DFT results

Task: estimate the BEEF-vdW, on RPBE's structures result for the (1 0 -1) Th4GeSb3 surface (P2/c).
Answer: energy of adsorption Ead of nitrogen at the BEEF-vdW level -1.22 eV

Q: What does DD-RSH-CAM with spin-orbit coupling give for NaAgCl4 (P21/c)?
A: The calculated band gap is 2.68 eV.

Task: estimate the DFT (LDA) result for Y3InN2 (P63/mmc).
Answer: ΔEf -1.55 eV/atom

Task: estimate the r2SCAN+rVV10 result for Ti7VS24 (Cm) (remark: the magnetic order is undecided).
Answer: largest site-resolved magnetic moment 1.06 μ_B, magnetisation μ0M 0.02 T and ferromagnetic stabilization energy relative to the lowest competing magnetic order -2 meV per magnetic atom

Q: What does DFT-r2SCAN give for Li2CaHfF8 (I-4)?
A: The ρ_calc is 4.70 g/cm³, the E_hull (compound itself excluded from the hull) is -14 meV per atom and the cohesive energy is 5.41 eV/atom.

Task: estimate the r2SCAN+rVV10 result for PbSb2Te4 (R-3m).
Answer: shear modulus of elasticity 22 GPa and E 54 GPa

Task: estimate the DFT-r2SCAN result for FeNiSi (Pnma) (spin-restricted).
Answer: ρ_calc 7.52 g/cm³, cohesive energy 4.84 eV/atom and density of states at the Fermi energy 0.809 per eV per atom

Task: estimate the r2SCAN with independent particles and HSE06's gap, where absorption reaches 1 per μm result for monoclinic SrNb2O6 (gap: HSE06, wavelength: 589, thickness: 500).
Answer: photon energy at which the absorption coefficient reaches 1 μm⁻¹ 4.79 eV

Q: What does DFT-r2SCAN give for the (1 0 3) Cr3AlB4 surface (Pmmm)?
A: The electron work function is 4.87 eV.

Task: estimate the DFT-r2SCAN result for Ba3Mo2O9 (R-3c).
Answer: elongation of the equilibrium morphology 1, equilibrium crystal shape (ECS) flatness 1.53, Wulff area fraction of the main facet family 77 %, area-weighted mean surface energy from the Wulff construction 0.47 J m-2, E_f of a 5 nm nanoparticle -2.728 eV/atom and particle sphericity from the Wulff construction 0.857

Task: estimate the r2SCAN+rVV10 result for a neutral tellurium monovacancy (V_Te) in Bi3SbTe6 (R-3m) (Te-rich conditions).
Answer: E_f 1.69 eV

Task: estimate the DFT-r2SCAN result for Hf3InC (Pm-3m).
Answer: average volume per atom 18.2 Å3/atom